r²SCAN+rVV10//rev-vdW-DF2 predicts that Ni(acac)2 adsorbed on Al/Ni-terminated NiAl(110) precovered with 11.0 H per nm² (1.64 nm² cell, acac: acetylacetonate) (remark: the same calculation in rev-vdW-DF2 missed its lab check on clean surfaces) has an E_ad (negative = bound) of -2.14 eV and a change in adsorption energy relative to the clean surface (positive = weaker binding) of 0.21 eV.

DD-RSH-CAM + a hydrogenic model with r²SCAN's band mass predicts that substitutional phosphorus on the tellurium site in Bi3SbTe6 (space group R-3m, no. 166) (an ordered alloy, on the 6c site with 3 Bi neighbours at a mean 3.07 Å) (remark: spin-orbit coupling matters here, and is left out; this method missed its lab check) has an acceptor ionization energy (0/-1) of 0.00 eV and an E_c − ε(0/-1) of 0.56 eV.

harmonic transition-state theory on optB88-vdW//rev-vdW-DF2 gives the reaction Mo(NH3)Br* → Mo(HBr)(NH2)* on Mo/N-terminated β-Mo2N(001) (remark: the same calculation in rev-vdW-DF2 missed its lab check on barriers; the path's real top is probably higher; only an estimate, as no saddle converged) a base-10 logarithm of the forward reaction rate constant in s⁻¹ at 200 °C of -12.2, a base-10 logarithm of the forward reaction rate constant in s⁻¹ at 300 °C of -7.7, a base-10 logarithm of the forward reaction rate constant in s⁻¹ at 400 °C of -4.5 and a log10 k_r (s⁻¹) for the reverse reaction at 300 °C of 5.0.

rev-vdW-DF2 predicts that the reaction SiCl2* → SiCl* + Cl* on Si-terminated Mo3Si(110) precovered with 14.8 F per nm² (1.35 nm² cell) (remark: this method missed its lab check on clean surfaces' barriers; the layer has a lower arrangement that the search missed; the barrier may be too high, as the path starts above the reactants' lowest state; the surface itself rearranges; counts from the reactant's rearranged layer; the top may be too high, as its layer is in a higher form than the reactant's; may include a further rebuilding of the surface; any barrier to entering the layer is left out; only an estimate, as no saddle converged) has a transition-state energy relative to the gas-phase reactant of -0.37 eV.

DD-RSH-CAM gives substitutional germanium on the aluminum site in ordered AlSb0.75As0.25 (space group P-43m, no. 215) (an ordered alloy) (remark: spin-orbit coupling matters here, and is left out; a lower state may be missing; a charge may not be stable; this method missed its lab check) an ε(+1/0) − E_v of 1.25 eV, a donor ionization energy (+1/0) of 0.22 eV, an acceptor ionization energy (0/-1) of 1.46 eV and an E_c − ε(0/-1) of 0.01 eV.

ωB97M-V//ωB97X-D3(BJ) (ωB97X-V for some structures) predicts that the post-reaction complex of the ligand exchange MoO2(C2H5)Br + Zn(C2H5)2 → MoO2(C2H5)2 + Zn(C2H5)Br in the gas phase (singlet) (remark: not checked against measurements) has a H_rel (298 K, separated reactants as zero) of -114.1 kJ mol⁻¹.

r2SCAN gives the 90 O atoms in amorphous In-Ga-Zn oxide (In:Ga:Zn = 2:1:3) (defect-free, quenched sample 4) (remark: not checked against measurements; a learned potential made the glass) a site-averaged O 1s binding energy shift ΔE_B without final-state effects for the 3 atoms with a first coordination shell of 2 Ga and 1 Zn, relative to the overall O average of 0.38 eV, a site-averaged O 1s binding energy shift ΔE_B without final-state effects for the 3 atoms with a first coordination shell of 2 In and 1 Ga, relative to the overall O average of -0.26 eV, an average initial-state O 1s XPS chemical shift from the overall mean binding energy for the 8 atoms coordinated to 2 In, 1 Ga and 1 Zn of 0.14 eV, a site-averaged O 1s binding energy shift ΔE_B without final-state effects for the 5 atoms with a first coordination shell of 2 In and 1 Zn, relative to the overall O average of -0.31 eV, a site-averaged O 1s binding energy shift ΔE_B without final-state effects for the 15 atoms with a first coordination shell of 2 In and 2 Zn, relative to the overall O average of -0.01 eV and a site-averaged O 1s binding energy shift ΔE_B without final-state effects for the 7 atoms with a first coordination shell of 3 In and 1 Zn, relative to the overall O average of 0.08 eV.

r²SCAN+rVV10 gives the band of the bend of OH bonded to Si (mixed with the Si-O stretch of OH bonded to Si; motion of the slab's own bonds; 2 modes per cell) at the reacting site before the step Ru(chd)(CO)3 → Ru(chd)(CO)2* + CO (chd = 1,3-cyclohexadiene) on α-cristobalite SiO2(101) with 4.9 single silanols per nm² (1.6 nm² cell) a portion of the band attributable to the stated motion of 62 %.

r²SCAN-D4//ωB97X-D3(BJ) predicts that gaseous NiO (name: nickel monoxide) (remark: a ground state's spin is unsure) has an AEA of 1.48 eV.

r²SCAN with half a core hole predicts that an O atom (neighbours Zn at 1.88 Å (which has 3 O), In at 2.06 Å (4 O), In at 2.12 Å (5 O); 2.43 Å from the defect) at an O vacancy (charge +2; the missing O was bonded to 3 In and 1 Ga; nearest metals In at 2.4 Å, In at 2.5 Å, Ga at 2.6 Å, In at 2.8 Å and Zn at 3.4 Å) in amorphous In-Ga-Zn-O (In:Ga:Zn = 5:1:6) (1 eV broadening, energy scale calibrated to ZnO's measured peak) (remark: such values missed their lab check; a learned potential made the glass) has an E_onset (O K-edge, σ = 0.25 Mb) of 531.14 eV, an E_centroid (O K-edge XAS, 528–548 eV) of 538.52 eV, an O K-edge XANES peak energy (peak 1 of 3) of 533.6 eV, an energy of the 2nd of 3 peaks in the O K-edge XANES of 538.3 eV and an O K-edge absorption peak energy (3rd of 3 peaks) of 543.9 eV.

HSE06 on r²SCAN geometries gives Zn2SnO4 (P4122):W_Sn 25%, 3.1×10²¹ cm⁻³ (periodic array of neutral dopants, at the undoped r2SCAN lattice, no spin-orbit coupling) (remark: this method missed its lab check; other states lie between the host-like edges) a calculated shift in bandgap energy from the undoped to the doped crystal (host-like band edges) of 0.285 eV.

rev-vdW-DF2 gives cleavage of Si3H8* into SiH3SiH2SiH2* and H* on CsCl-structured RuSi(110) with Ru/Si termination and 14.4 preadsorbed Si per nm² (0.97 nm² cell) a TS Si···H distance (bond cleavage) of 1.76 Å, a modulus of the imaginary harmonic frequency of the transition structure on a rigid slab of 299 1/cm, a net Bader charge of the adsorbate at the transition state of -0.32 e and a ZPE difference between transition state and initial state of -0.10 eV.

RPBE on r²SCAN geometries gives indium diffusion via vacancies in Ni2Si (space group Pnma, no. 62) (on Ni's site, paired with a vacancy of Ni, axes b < a < c, rich limits set by the pure elements or spontaneous vacancies, ignoring other compounds) (remark: the same calculation in r2SCAN missed its lab check; diffusion in real samples may be far faster) an activation energy of diffusion with equilibrium vacancies, Ni-rich of 1.99 eV and an activation energy of diffusion with equilibrium vacancies, Si-rich of 1.22 eV.

r²SCAN on rescaled PBEsol geometries predicts that a freestanding 0.68 nm (111) film of Pt (space group Fm-3m, no. 225) (3 atomic layers, with 7.5 H atoms/nm² adsorbed in an ordered layer on the top face, 300 K, current along [1-21]) (remark: not checked against measurements) has a Sharvin conductance per unit width of 13.2 G₀/nm, a ballistic Landauer conductance per cross-sectional area G/A of 1.49 ×10¹⁵ S/m², a ballistic conductance per unit area normalised by its bulk value of 0.724, an electrical conductivity normalized to the bulk value for the same constant relaxation time of 0.651 and a ballistic conductance normalised by that of the bare film for the same transport direction of 0.872.

harmonic transition-state theory on r²SCAN+rVV10//rev-vdW-DF2 predicts that the reaction Co(iPr-amd)2* + H* → Co(iPr-amd)* + HiPr-amd* on Co/Si-terminated CoSi(100) precovered with 10.2 H per nm² (1.56 nm² cell, HiPr-amd: N,N'-diisopropylacetamidine, iPr-amd: N,N'-diisopropylacetamidinate) (remark: the same calculation in rev-vdW-DF2 missed its lab check on clean surfaces' barriers; the energy of spin polarization is rev-vdW-DF2's; close to its periodic image, so may depend on the cell's size; the barrier may be far too high, as the path may not begin at the reactant's lowest pose; the slab's lower magnetic state isn't used; may be too fast, as any rise to the separated fragments isn't counted) has a log10 of the forward rate constant in site⁻¹ s⁻¹ at 200 °C and unit coverages of -2.5, a log10 of the forward rate constant in site⁻¹ s⁻¹ at 300 °C and unit coverages of 0.4 and a log10 of the forward rate constant in site⁻¹ s⁻¹ at 400 °C and unit coverages of 2.4.

RPBE predicts that an adsorbed palladium cluster of 6 atoms on clean ZrN(100) (unreacted with the surface) (remark: the same calculation in r2SCAN+rVV10 missed its lab check; the program warned about an electronic state; the flat form isn't level) has a heaped or upright form energy, taken relative to the flat-lying form of -0.10 eV.

r²SCAN+rVV10 gives a surface Ga atom (bonded to 3 N, and to N of the adsorbate; level with the adsorbate-free surface's top heavy atom) beside intact adsorbed SiH3(NiPr2) on GaN(10-10) (clean surface) (coverage 1.01 per nm²) (remark: at best metastable, as a reacted form is lower) a d_min(Ga–N) of 1.85 Å, a longest Ga–N bond length of 1.95 Å and a d(Ga–N_ads) of 2.29 Å.

CCSD(T)//ωB97X-D3(BJ) predicts that the gas-phase ion-pair formation e⁻ + Te(SMe)2 → Te(SMe)⁻ + SMe⁺ (rearranged) + e⁻ (remark: not checked against measurements) has a thermodynamic threshold (T = 0 K) of 8.02 eV.

r2SCAN gives a Ga atom (bonded to 4 O; 3.76 Å from the defect) at an O vacancy (charge +2; the missing O was bonded to 4 Zn; nearest metals Zn at 1.9 Å, Zn at 2.0 Å, Zn at 2.2 Å, Zn at 2.5 Å and Zn at 3.4 Å) in amorphous In-Ga-Zn-O (In:Ga:Zn = 1:1:4) (remark: not checked against measurements; a learned potential made the glass; includes a lasting rearrangement of the glass; without the cell's charged background, about 0.2 eV higher per unit of positive charge; with the core hole its sign may differ) a Ga 1s binding energy shift without final-state effects, relative to the Ga average in the defect-free film of 0.25 eV and a Ga 1s binding energy shift in the initial-state approximation, relative to the same atom without the defect of 0.01 eV.

RPBE on r²SCAN geometries gives Os on Al's site in CuAl2 (space group I4/mcm) (remark: not checked against measurements) a defect formation energy of dissolved Os, chemical potentials fixed by bulk Os and bulk Al of 0.82 eV.

r²SCAN+rVV10 gives the band of the antisymmetric Al-N stretch of NH bonded to three Al (9 modes per cell) on AlN(10-10), with one NH2 on each top Al and one H on each top N (0.9 nm² cell) (remark: not checked against measurements) an infrared intensity per cell for polarization perpendicular to the surface of 2.8 km/mol.

RPBE ΔSCF on r²SCAN+rVV10 geometries gives a surface Ti atom (bonded to 3 N, and to 2 F of the adsorbate; 1.0 Å above the adsorbate-free surface's top heavy atom) beside reacted XeF2 (split into Xe (with no bond to the surface) and 2 × F (on Ti)) on TiN(111), with a full layer of NH in the places of the next N (coverage 1.08 per nm²) (remark: its lab check passed, but had no case like this; an idealized termination; other products may be lower) a Ti 2p3/2 BE shift from the substrate signal of 1.36 eV.

LAK ΔSCF on r²SCAN geometries gives an added N atom (bonded to 2 Mo at 1.90 to 2.54 Å and 2 Hf at 2.09 to 2.16 Å; 1.7 Å into the monoclinic HfO2(010) from the electrode's outer plane) at N on O's site (1.7 Å into the monoclinic HfO2(010) from the electrode's outer plane) in a stack of m-HfO2(010) between two Mo(110) contacts (5.6 extra O/nm²) (remark: atoms' shifts narrowly missed their lab check; one small model of the interface; the oxide's binding energies are probably too high) a N 1s core-electron binding energy (CEBE) from the Fermi level, with one-line calibration to experiment of 395.76 eV.

DD-PBE0 on HSE06 geometries gives a pair made of substitutional calcium on the aluminum site and substitutional fluorine on the oxygen site in alpha-Al2O3 (charge +1, spin 1/2, about C1 symmetry, nucleus: O with 3 Al at 1.86 to 1.95 Å, 1 O at 2.12 Å and 1 Ca at 2.13 Å, 2.12 Å from the atom with the most spin) an isotropic hyperfine parameter a for ¹⁷O of -75.9 MHz, an anisotropic ¹⁷O hyperfine coupling constant b (A∥ = a + 2b) of -73.1 MHz, an eQV_zz/h at the ¹⁷O nucleus of -6.85 MHz and a spin-up minus spin-down electron count in the atom's Voronoi cell of 0.434 electrons.